Relaxed structures from a DFT study of interstitial Cu at the Cd core of the Frank partial of interstitial type in CdTe (F-43m)

They can include metastable forms and reference structures, such as a clean host or a free molecule. Learned potentials proposed many of the starting structures, and made any amorphous part.

The defect in the dipole's cell (Cd312CuTe312, charge +2, net moment 1 μB), relaxed in r2SCAN:
625
Lattice="24.1519 -24.6526 0.0031 23.9229 24.6526 -0.1369 0 0 18.5481" pbc="T T T"
Te 30.928 -0.528 -0.05
Cd 33.609 0.447 -0.059
Cd 41.653 2.252 -0.113
Te 25.318 3.32 -0.057
Te 33.555 3.368 -0.093
Cd 28.028 4.248 -0.063
Te 19.87 7.144 -0.061
Te 28.047 7.1 -0.087
Cd 22.592 8.016 -0.075
Cd 30.708 8.135 -0.102
Cd 38.51 9.323 -0.121
Te 22.684 10.867 -0.088
Te 30.77 10.998 -0.117
Cd 25.376 11.8 -0.102
Cd 17.421 12.183 -0.072
Te 17.398 15.018 -0.092
Cd 28.09 15.637 -0.123
Te 27.931 -15.61 -0.027
Cd 30.622 -14.76 -0.024
Te 14.696 -12.503 0.012
Te 30.634 -11.94 -0.031
Te 22.647 -11.823 -0.027
Cd 33.401 -11.353 -0.032
Cd 17.27 -11.24 -0.007
Cd 25.316 -10.842 -0.032
Te 9.516 -9.471 0.001
Te 33.361 -8.492 -0.038
Te 17.373 -8.399 -0.008
Cd 12.064 -8.151 0.022
Te 25.357 -8 -0.036
Cd 36.137 -7.986 -0.037
Cd 19.951 -7.154 -0.023
Cd 28.057 -7.099 -0.038
Te 12.234 -5.327 0.049
Cd 6.779 -5.102 0.017
Te 36.078 -5.087 -0.026
Te 19.982 -4.294 -0.023
Te 28.131 -4.243 -0.042
Cd 30.866 -3.427 -0.039
Cd 22.655 -3.298 -0.031
Te 6.724 -2.283 0.003
Cd 4.066 -1.389 -0.004
Te 22.643 -0.441 -0.038
Cd 17.063 0.317 -0.032
Cd 25.362 0.468 -0.03
Te 17.023 3.331 0.019
Cd 19.747 4.26 -0.036
Cd 35.823 5.135 -0.037
Te 11.862 8.563 0.024
Cd 14.7 8.773 -0.029
Te 14.642 11.648 -0.044
Cd 11.828 5.804 0.297
Cd 37.829 2.049 1.104
Te 8.083 1.56 2.009
Te 43.151 -2.359 2.144
Cd 40.541 -1.424 2.117
Cd 13.678 -1.024 2.093
Te 40.249 -5.806 2.198
Cd 43.012 -5.17 2.188
Te 16.017 -4.671 2.236
Cd 8.071 -1.237 2.229
Te 34.999 -0.824 2.229
Te 40.36 1.37 2.218
Cd 5.384 2.4 2.182
Cd 45.491 2.393 2.152
Te 29.452 3.31 2.249
Te 12.866 4.116 2.236
Cd 32.125 4.317 2.24
Te 37.383 4.55 2.237
Cd 39.962 5.784 2.158
Te 23.968 7.084 2.244
Te 32.113 7.205 2.206
Cd 26.666 8.029 2.232
Cd 34.557 8.718 2.172
Te 26.739 10.875 2.215
Te 18.651 11.084 2.25
Te 34.696 11.552 2.187
Cd 21.381 11.865 2.232
Cd 29.401 11.906 2.204
Te 21.422 14.703 2.214
Te 29.469 14.756 2.192
Cd 24.114 15.604 2.202
Cd 16.096 16.021 2.225
Cd 32.057 15.965 2.195
Te 24.115 18.438 2.185
Cd 26.77 19.42 2.184
Cd 24.13 23.229 2.169
Te 24.196 -23.255 2.279
Te 21.394 -19.446 2.302
Cd 24.023 -18.416 2.294
Te 16.028 -16.062 2.315
Te 31.93 -15.741 2.283
Te 23.97 -15.592 2.294
Cd 18.63 -14.888 2.305
Cd 26.629 -14.624 2.286
Te 34.694 -12.342 2.311
Te 18.671 -12.061 2.305
Te 26.646 -11.793 2.288
Cd 13.298 -11.731 2.335
Cd 21.285 -10.915 2.293
Cd 29.346 -10.92 2.286
Te 37.435 -9.037 2.285
Te 21.331 -8.07 2.29
Te 29.383 -8.079 2.281
Cd 15.956 -7.526 2.279
Cd 32.131 -7.345 2.275
Cd 24.001 -7.07 2.287
Te 8.238 -5.859 2.31
Te 32.178 -4.464 2.278
Te 24.056 -4.219 2.278
Cd 34.959 -3.813 2.302
Cd 18.572 -3.389 2.295
Cd 26.758 -3.302 2.28
Te 2.842 -2.397 2.324
Te 18.517 -0.504 2.291
Te 26.81 -0.447 2.273
Cd 29.54 0.448 2.292
Cd 21.217 0.478 2.271
Te 21.172 3.34 2.278
Cd 23.904 4.234 2.263
Cd 15.653 4.593 2.262
Te 5.056 5.212 2.271
Cd 7.703 6.102 2.277
Te 15.846 7.513 2.275
Cd 18.598 8.223 2.26
Cd 13.347 12.741 2.272
Te 13.438 -8.899 2.361
Cd 10.813 -4.595 2.365
Cd 10.544 9.482 2.374
Te 10.884 -1.758 2.458
Cd 37.166 0.046 3.927
Te 39.039 -2.069 4.404
Cd 11.786 5.477 4.445
Cd 25.517 -22.235 4.545
Cd 38.905 -4.872 4.512
Cd 44.392 -1.416 4.49
Te 4.01 1.446 4.481
Te 44.26 1.391 4.474
Cd 8.976 2.367 4.539
Te 41.389 5.081 4.48
Te 28.056 7.099 4.545
Te 35.971 7.946 4.484
Cd 30.722 8.132 4.528
Cd 38.508 9.299 4.492
Te 22.692 10.866 4.546
Te 30.775 10.996 4.521
Cd 25.382 11.804 4.533
Cd 33.311 12.331 4.521
Te 25.441 14.647 4.517
Cd 28.103 15.648 4.51
Cd 20.127 15.696 4.53
Te 20.136 18.52 4.512
Te 28.12 18.487 4.49
Cd 22.822 19.414 4.504
Te 22.861 22.246 4.485
Te 25.308 -19.411 4.602
Cd 20.088 -18.515 4.623
Cd 27.947 -18.434 4.593
Te 20.017 -15.707 4.625
Te 27.931 -15.613 4.597
Cd 30.616 -14.755 4.582
Cd 22.65 -14.644 4.615
Te 14.709 -12.522 4.636
Te 30.638 -11.932 4.601
Te 22.648 -11.814 4.615
Cd 33.398 -11.304 4.626
Cd 17.265 -11.221 4.611
Cd 25.318 -10.838 4.609
Te 33.366 -8.453 4.601
Te 17.355 -8.377 4.595
Te 25.363 -7.996 4.606
Cd 36.139 -7.927 4.599
Cd 19.946 -7.168 4.606
Cd 28.064 -7.095 4.604
Cd 6.811 -5.069 4.605
Te 36.077 -5.026 4.64
Te 19.989 -4.308 4.593
Te 28.136 -4.239 4.599
Cd 14.702 -3.925 4.629
Cd 30.868 -3.41 4.596
Cd 22.658 -3.3 4.59
Te 6.842 -2.239 4.571
Cd 4.161 -1.372 4.609
Te 30.958 -0.517 4.616
Te 22.648 -0.444 4.578
Cd 17.112 0.414 4.618
Cd 33.679 0.418 4.567
Cd 25.362 0.467 4.573
Cd 41.615 2.291 4.596
Te 25.322 3.318 4.577
Te 16.977 3.37 4.58
Te 33.557 3.358 4.554
Cd 28.032 4.248 4.564
Cd 19.73 4.258 4.588
Cd 35.84 5.114 4.587
Te 8.979 5.173 4.601
Te 19.871 7.142 4.578
Cd 22.595 8.014 4.564
Te 11.846 8.325 4.626
Cd 14.652 8.741 4.577
Te 14.607 11.611 4.587
Cd 17.386 12.168 4.563
Te 17.376 15.008 4.551
Te 9.52 -9.484 4.655
Cd 12.041 -8.108 4.682
Te 14.594 -1.068 4.681
Te 12.149 -5.276 4.753
Te 11.718 1.767 4.939
Cd 11.558 -1.092 5.085
Cd 37.678 2.018 5.625
Cd 40.483 -1.336 6.689
Cd 42.988 -5.156 6.825
Te 43.08 -2.341 6.799
Te 7.677 1.403 6.802
Cd 45.577 2.384 6.757
Cd 39.952 5.794 6.785
Te 32.112 7.203 6.847
Cd 34.582 8.678 6.832
Te 34.707 11.517 6.835
Cd 29.399 11.903 6.839
Te 21.426 14.696 6.842
Te 29.461 14.752 6.831
Cd 24.117 15.603 6.832
Cd 32.04 15.975 6.829
Te 24.134 18.438 6.812
Cd 26.792 19.423 6.805
Cd 24.167 23.244 6.777
Te 24.29 -23.236 6.89
Te 21.404 -19.456 6.931
Te 29.21 -19.394 6.924
Cd 24.027 -18.42 6.918
Te 31.914 -15.701 6.913
Te 23.981 -15.595 6.927
Cd 18.612 -14.878 6.933
Cd 26.643 -14.631 6.922
Te 34.7 -12.386 6.919
Te 18.653 -12.049 6.933
Te 26.652 -11.799 6.924
Cd 21.272 -10.916 6.931
Cd 29.351 -10.923 6.921
Te 37.434 -9.046 6.899
Te 21.317 -8.071 6.928
Te 29.396 -8.079 6.92
Cd 15.986 -7.595 6.944
Cd 32.142 -7.326 6.923
Cd 23.987 -7.072 6.918
Te 40.227 -5.784 6.851
Te 16.104 -4.746 6.928
Te 32.195 -4.444 6.914
Te 24.033 -4.222 6.915
Cd 18.618 -3.377 6.912
Cd 26.735 -3.311 6.909
Te 2.878 -2.39 6.911
Te 18.561 -0.5 6.912
Te 26.756 -0.456 6.902
Cd 29.469 0.446 6.89
Cd 21.247 0.482 6.897
Te 40.239 1.422 6.862
Cd 5.072 2.449 6.881
Te 21.165 3.343 6.905
Te 29.437 3.308 6.885
Cd 23.897 4.234 6.891
Cd 32.11 4.318 6.855
Te 37.397 4.508 6.855
Cd 7.72 6.159 6.907
Te 23.974 7.083 6.88
Te 15.821 7.499 6.91
Cd 26.672 8.026 6.863
Cd 18.591 8.217 6.894
Cd 10.546 9.418 6.915
Te 26.738 10.873 6.852
Te 18.644 11.076 6.879
Cd 21.379 11.856 6.862
Cd 13.345 12.735 6.905
Cd 16.09 16.039 6.868
Te 16.01 -16.051 6.952
Cd 13.308 -11.766 6.958
Te 13.454 -8.935 6.974
Te 8.176 -5.849 6.955
Cd 34.957 -3.699 6.966
Cd 8.086 -1.409 6.957
Te 35.087 -0.729 7.037
Cd 15.913 4.544 6.97
Cd 10.704 -4.518 7.086
Te 12.986 4.73 7.1
Te 10.761 -1.749 7.602
Te 12.021 2.148 7.646
Te 14.548 -0.906 8.818
Cd 9.221 2.53 8.805
Te 39.09 -2.016 9.089
Cd 44.419 -1.413 9.091
Cd 33.428 0.422 9.064
Te 44.312 1.395 9.08
Cd 41.686 2.334 9.069
Te 41.397 5.106 9.106
Te 35.987 7.862 9.145
Cd 38.494 9.287 9.137
Cd 33.307 12.333 9.146
Cd 28.088 15.636 9.147
Te 20.155 18.525 9.126
Te 28.087 18.473 9.137
Cd 22.841 19.422 9.125
Te 22.892 22.254 9.095
Te 25.292 -19.402 9.245
Cd 20.105 -18.504 9.246
Cd 27.932 -18.428 9.244
Te 20.013 -15.7 9.249
Te 27.933 -15.61 9.246
Cd 30.624 -14.759 9.249
Cd 22.651 -14.65 9.243
Te 30.638 -11.938 9.242
Te 22.643 -11.821 9.246
Cd 33.406 -11.349 9.239
Cd 25.313 -10.848 9.239
Te 33.37 -8.487 9.23
Te 25.346 -8.008 9.237
Cd 36.147 -7.976 9.222
Cd 19.946 -7.16 9.248
Cd 28.046 -7.115 9.231
Te 36.09 -5.074 9.226
Cd 38.904 -4.837 9.179
Te 19.977 -4.299 9.249
Te 28.103 -4.261 9.23
Cd 14.678 -3.749 9.157
Cd 30.835 -3.455 9.218
Cd 22.649 -3.303 9.237
Te 30.799 -0.557 9.246
Te 22.631 -0.446 9.229
Cd 17.065 0.315 9.24
Cd 25.345 0.467 9.223
Te 3.933 1.432 9.234
Te 25.312 3.317 9.213
Te 33.508 3.341 9.194
Cd 28.02 4.247 9.198
Cd 19.748 4.257 9.235
Cd 35.846 5.004 9.169
Te 9.059 5.27 9.217
Te 19.872 7.141 9.211
Te 28.052 7.099 9.185
Cd 22.593 8.014 9.195
Cd 30.717 8.13 9.162
Cd 14.701 8.774 9.241
Te 22.684 10.865 9.182
Te 30.773 10.994 9.157
Te 14.643 11.648 9.219
Cd 25.375 11.798 9.168
Cd 17.421 12.188 9.2
Te 25.428 14.64 9.154
Te 17.397 15.024 9.178
Cd 20.149 15.703 9.159
Cd 25.455 -22.224 9.255
Te 14.695 -12.531 9.287
Cd 17.263 -11.252 9.264
Te 9.521 -9.485 9.277
Te 17.37 -8.409 9.265
Cd 12.066 -8.157 9.297
Te 12.236 -5.333 9.323
Cd 6.776 -5.1 9.287
Te 6.721 -2.281 9.274
Cd 4.063 -1.387 9.265
Te 17.024 3.329 9.292
Te 11.862 8.565 9.296
Cd 36.885 -0.282 9.371
Cd 11.828 5.806 9.569
Te 8.082 1.561 11.281
Te 43.174 -2.38 11.427
Cd 40.575 -1.432 11.407
Cd 13.68 -1.025 11.365
Te 40.497 1.364 11.435
Cd 37.7 1.667 11.392
Cd 45.503 2.393 11.427
Cd 39.979 5.767 11.431
Cd 34.574 8.687 11.444
Cd 24.131 23.226 11.435
Te 37.442 -9.051 11.54
Cd 32.109 -7.4 11.549
Te 40.26 -5.8 11.472
Cd 43.03 -5.193 11.462
Te 16.017 -4.677 11.511
Te 32.123 -4.519 11.546
Cd 8.071 -1.237 11.5
Cd 21.216 0.475 11.546
Cd 5.381 2.399 11.453
Te 29.426 3.317 11.53
Te 12.866 4.118 11.509
Cd 23.901 4.231 11.536
Cd 32.093 4.327 11.499
Te 37.405 4.47 11.486
Cd 15.654 4.592 11.535
Te 5.054 5.211 11.544
Te 23.966 7.081 11.517
Te 32.107 7.208 11.487
Te 15.846 7.513 11.547
Cd 26.663 8.028 11.5
Cd 18.598 8.22 11.531
Te 26.735 10.874 11.487
Te 18.651 11.081 11.518
Te 34.703 11.524 11.464
Cd 21.382 11.862 11.503
Cd 29.396 11.907 11.472
Cd 13.35 12.727 11.539
Te 21.423 14.701 11.483
Te 29.466 14.756 11.463
Cd 24.114 15.604 11.473
Cd 16.099 16.021 11.497
Cd 32.052 15.969 11.459
Te 24.115 18.438 11.453
Cd 26.77 19.419 11.455
Te 24.205 -23.257 11.555
Te 21.392 -19.447 11.571
Cd 24.023 -18.421 11.567
Te 16.012 -16.079 11.588
Te 31.929 -15.743 11.556
Te 23.965 -15.597 11.566
Cd 18.618 -14.9 11.573
Cd 26.625 -14.635 11.559
Te 34.695 -12.345 11.583
Te 18.662 -12.071 11.579
Te 26.635 -11.805 11.561
Cd 13.301 -11.744 11.605
Cd 21.276 -10.924 11.565
Cd 29.335 -10.943 11.559
Te 13.439 -8.91 11.634
Te 21.32 -8.078 11.564
Te 29.36 -8.104 11.555
Cd 15.956 -7.532 11.552
Cd 23.988 -7.08 11.559
Te 8.236 -5.856 11.58
Cd 10.812 -4.595 11.636
Te 24.036 -4.23 11.552
Cd 34.906 -3.959 11.57
Cd 18.571 -3.393 11.569
Cd 26.736 -3.317 11.551
Te 2.843 -2.397 11.594
Te 34.819 -0.968 11.56
Te 18.516 -0.508 11.566
Te 26.743 -0.46 11.551
Cd 29.442 0.462 11.57
Te 21.17 3.336 11.553
Cd 7.702 6.1 11.551
Cd 10.543 9.479 11.647
Te 10.884 -1.757 11.729
Cd 36.834 -0.38 13.575
Te 39.069 -2.074 13.715
Cd 11.785 5.476 13.719
Cd 25.52 -22.237 13.823
Cd 38.915 -4.893 13.789
Te 6.844 -2.239 13.843
Cd 44.411 -1.419 13.76
Cd 33.487 0.457 13.845
Te 4.013 1.445 13.756
Te 44.287 1.39 13.765
Cd 41.662 2.327 13.81
Cd 8.975 2.366 13.812
Te 33.543 3.367 13.826
Cd 28.017 4.255 13.849
Cd 35.826 5.126 13.752
Te 41.391 5.096 13.77
Te 28.044 7.104 13.822
Te 35.975 7.934 13.789
Cd 22.593 8.013 13.837
Cd 30.705 8.139 13.798
Cd 38.524 9.297 13.773
Te 22.689 10.865 13.82
Te 30.768 11.001 13.793
Cd 25.38 11.804 13.806
Cd 17.386 12.158 13.833
Cd 33.3 12.342 13.773
Te 25.439 14.647 13.789
Te 17.381 14.998 13.817
Cd 28.101 15.648 13.782
Cd 20.133 15.683 13.805
Te 20.148 18.508 13.789
Te 28.119 18.487 13.762
Cd 22.832 19.41 13.778
Te 22.876 22.242 13.762
Te 25.304 -19.414 13.878
Cd 20.109 -18.511 13.896
Cd 27.945 -18.44 13.868
Te 20.011 -15.707 13.896
Te 27.925 -15.62 13.872
Cd 30.612 -14.767 13.858
Cd 22.648 -14.648 13.886
Te 14.708 -12.528 13.914
Te 30.631 -11.945 13.877
Te 22.64 -11.819 13.888
Cd 33.391 -11.327 13.902
Cd 17.266 -11.224 13.887
Cd 25.311 -10.847 13.882
Te 9.515 -9.476 13.92
Te 33.362 -8.477 13.878
Te 17.352 -8.381 13.871
Cd 12.04 -8.107 13.95
Te 25.349 -8.006 13.88
Cd 36.147 -8.006 13.871
Cd 19.944 -7.172 13.883
Cd 28.049 -7.111 13.878
Cd 6.809 -5.068 13.876
Te 36.099 -5.109 13.886
Te 19.985 -4.312 13.87
Te 28.108 -4.255 13.874
Cd 14.702 -3.926 13.902
Cd 30.843 -3.457 13.87
Cd 22.654 -3.304 13.87
Cd 4.162 -1.373 13.88
Te 30.848 -0.551 13.88
Te 22.635 -0.448 13.861
Cd 17.113 0.413 13.893
Cd 25.344 0.467 13.871
Te 25.313 3.318 13.858
Te 16.977 3.369 13.854
Cd 19.729 4.257 13.863
Te 8.977 5.172 13.874
Te 19.87 7.14 13.852
Te 11.845 8.323 13.9
Cd 14.652 8.737 13.851
Te 14.606 11.607 13.861
Te 12.149 -5.275 14.025
Te 14.594 -1.069 13.954
Te 11.718 1.768 14.21
Cd 11.557 -1.091 14.356
Cd 37.624 2.141 14.363
Te 40.247 -5.811 16.113
Cd 43.009 -5.17 16.104
Te 43.107 -2.352 16.069
Cd 40.474 -1.471 16.094
Te 35.022 -0.861 16.104
Te 40.29 1.349 16.083
Te 7.678 1.401 16.077
Cd 45.589 2.395 16.054
Te 37.396 4.517 16.138
Cd 39.994 5.809 16.095
Te 32.095 7.212 16.119
Cd 26.665 8.031 16.143
Cd 34.535 8.719 16.093
Te 26.735 10.876 16.127
Te 34.692 11.547 16.096
Cd 21.378 11.853 16.138
Cd 29.395 11.907 16.113
Te 21.427 14.693 16.121
Te 29.459 14.755 16.104
Cd 24.119 15.6 16.108
Cd 16.096 16.012 16.137
Cd 32.037 15.98 16.097
Te 24.138 18.435 16.089
Cd 26.796 19.421 16.081
Cd 24.177 23.244 16.055
Te 24.296 -23.237 16.171
Te 21.403 -19.451 16.213
Te 29.209 -19.397 16.199
Cd 24.031 -18.419 16.196
Te 16.015 -16.047 16.241
Te 31.911 -15.705 16.189
Te 23.976 -15.596 16.201
Cd 18.624 -14.877 16.214
Cd 26.639 -14.636 16.197
Te 34.698 -12.394 16.197
Te 18.655 -12.049 16.211
Cd 13.304 -11.756 16.229
Te 26.643 -11.804 16.198
Cd 21.275 -10.916 16.208
Cd 29.343 -10.935 16.196
Te 37.438 -9.063 16.191
Te 13.451 -8.927 16.245
Te 21.319 -8.071 16.205
Te 29.381 -8.092 16.193
Cd 15.986 -7.592 16.219
Cd 32.127 -7.359 16.197
Cd 23.988 -7.072 16.198
Te 8.174 -5.846 16.227
Te 16.103 -4.743 16.203
Te 32.171 -4.476 16.187
Te 24.035 -4.221 16.194
Cd 34.951 -3.861 16.201
Cd 18.618 -3.376 16.189
Cd 26.737 -3.309 16.195
Te 2.887 -2.392 16.186
Cd 8.085 -1.41 16.231
Te 18.559 -0.499 16.19
Te 26.763 -0.453 16.191
Cd 21.246 0.483 16.183
Cd 29.473 0.455 16.209
Cd 5.074 2.446 16.158
Te 21.163 3.344 16.183
Te 29.44 3.314 16.162
Cd 23.894 4.235 16.174
Cd 32.108 4.331 16.153
Cd 15.912 4.545 16.244
Cd 7.718 6.154 16.182
Te 23.969 7.085 16.156
Te 15.819 7.499 16.186
Cd 18.591 8.216 16.169
Cd 10.544 9.411 16.19
Te 18.643 11.075 16.153
Cd 13.346 12.719 16.186
Cd 10.704 -4.517 16.358
Te 12.985 4.729 16.374
Te 10.761 -1.748 16.874
Te 12.02 2.146 16.918
Cu 38.123 2.253 17.026
Cd 37.124 0.001 17.913
Te 14.546 -0.903 18.093
Cd 9.221 2.528 18.08
Cd 38.896 -4.901 18.428
Cd 14.676 -3.745 18.431
Te 39 -2.078 18.391
Cd 44.435 -1.424 18.375
Te 44.301 1.385 18.352
Te 41.396 5.046 18.4
Te 35.974 7.957 18.393
Cd 33.298 12.349 18.417
Te 25.429 14.641 18.432
Cd 20.149 15.701 18.438
Te 20.157 18.524 18.415
Te 28.088 18.473 18.415
Cd 22.844 19.417 18.403
Te 22.905 22.248 18.371
Cd 25.461 -22.224 18.537
Te 25.293 -19.402 18.522
Cd 20.091 -18.52 18.531
Cd 27.933 -18.428 18.52
Te 20.013 -15.713 18.528
Cd 22.649 -14.654 18.52
Te 3.937 1.43 18.511
Te 9.059 5.268 18.492
